First-principles data

AgAsTeO6 in P-31c; DFT-r2SCAN; formation energy -0.99 eV per atom